PBEsol on r2SCAN+rVV10 geometries gives an isolated slab with 6 metal-atom layers built from bulk P42/nmc HfO2 in the (101) orientation (indexed with a = 3.6 Å, b = 3.6 Å, c = 5.2 Å, no adsorbates, Gd-doped in the first cation layer, 2 Gd on Hf sites and 1 O vacancy per 45 Å² cell) (remark: not checked against measurements; the doped film is only metastable) a ΔE_sol (host + bixbyite Gd2O3 → doped host + monoclinic HfO2) of -0.899 eV per Gd and a Δ(E_vac,near − E_vac,far) on doping (faces near to and far from the dopants) of -0.17 eV.